DFT results

We ran PBEsol on the (10-10) face of hexagonal SiC (space group P63/mmc, no. 194) (9.9 Å thin film) and found that its mean distance to the nearest neighbour is 1.989 Å, its distance between the film's outermost nuclei is 8.827 Å and its shortest distance between two atoms is 1.953 Å.
We ran PBEsol on the (110) face of orthorhombic MnCoB4 (space group Pmm2, no. 25) (7.1 Å thin film) (remark: doubtful) and found that its mean distance to the nearest neighbour is 1.812 Å, its distance between the film's outermost nuclei is 5.366 Å and its shortest distance between two atoms is 1.682 Å.
We ran PBE on a (001) film of InGaBi2 (about 15 Å thick, with P for the outermost Bi) and found that its mean distance to the nearest neighbour is 2.894 Å, its height between the outermost atoms is 12.33 Å and its distance from a replaced site to the nearest atom of the rest of the film is 2.682 Å.
When the (001) face of FeB-type HfSi (5.2 Å thin film) is calculated with PBE, the mean distance to the nearest neighbour is 2.559 Å, the distance between the film's outermost nuclei is 4.249 Å and the shortest distance between two atoms is 2.416 Å.
When the (10-10) surface of Mg2SnZn3S3Se3 (space group P31m) (18.1 Å film) is calculated with PBE, the mean distance to the nearest neighbour is 2.447 Å, the distance between the film's outermost nuclei is 17.42 Å and the shortest distance between two atoms is 2.297 Å.
When the (111) face of cubic Cs2GeCl6 (space group Fm-3m, no. 225) (17.1 Å thin film) is calculated with LDA, the mean distance to the nearest neighbour is 2.557 Å, the distance between the film's outermost nuclei is 14.18 Å and the shortest distance between two atoms is 2.288 Å.
When a 2D sheet of orthorhombic WTe2 (2-layer) is calculated with r²SCAN+D3(BJ), the mean distance to the nearest neighbour is 2.744 Å, the height between the outermost atoms is 11.30 Å and the mean spacing of the layers is 7.151 Å.
We ran PBE on the (010) face of orthorhombic HfMo (space group Cmmm, no. 65) (9.8 Å thin film) and found that its mean distance to the nearest neighbour is 2.762 Å, its distance between the film's outermost nuclei is 7.684 Å and its shortest distance between two atoms is 2.698 Å.
We ran r²SCAN on the (001) face of monoclinic Ni2Cu3 (space group C2/m, no. 12) (3.9 Å thin film) and found that its mean distance to the nearest neighbour is 2.408 Å, its distance between the film's outermost nuclei is 2.853 Å and its shortest distance between two atoms is 2.405 Å.
We ran PBE on the (11-20) face of trigonal SrCeO3 (space group P3m1, no. 156) (3.9 Å thin film) (remark: doubtful) and found that its mean distance to the nearest neighbour is 2.161 Å and its shortest distance between two atoms is 2.089 Å.
When a 2D sheet of VCrBr6 is calculated with PBEsol, the mean distance to the nearest neighbour is 2.484 Å, the height between the outermost atoms is 2.862 Å, the lattice constant a is 6.334 Å and the mean distance from Br to its 2 nearest neighbours is 2.492 Å.
We ran PBEsol on the (110) face of cubic BAs (6.7 Å thin film) and found that its mean distance to the nearest neighbour is 2.023 Å, its distance between the film's outermost nuclei is 5.423 Å and its shortest distance between two atoms is 1.999 Å.
We ran PBE on the (100) face of monoclinic NaCuO2 (space group C2/m, no. 12) (5.7 Å thin film) and found that its mean distance to the nearest neighbour is 1.976 Å, its distance between the film's outermost nuclei is 3.499 Å and its shortest distance between two atoms is 1.852 Å.
We ran PBEsol on the (010) surface of PdPt5Ge3 (space group Amm2) (11.6 Å film) and found that its mean distance to the nearest neighbour is 2.476 Å, its distance between the film's outermost nuclei is 9.837 Å and its shortest distance between two atoms is 2.381 Å.
When the (101) surface of Na4SSe (space group P4/mmm) (7.7 Å film) is calculated with r²SCAN, the mean distance to the nearest neighbour is 2.817 Å, the distance between the film's outermost nuclei is 5.580 Å and the shortest distance between two atoms is 2.778 Å.
We ran PBEsol on a thin film exposing the (0001) face of Ag (thickness of about 7 Å, with substitution of the outermost Ag by Cu) and found that its mean distance to the nearest neighbour is 2.655 Å, its height between the outermost atoms is 4.166 Å and its distance from a replaced site to the nearest atom of the rest of the film is 2.655 Å.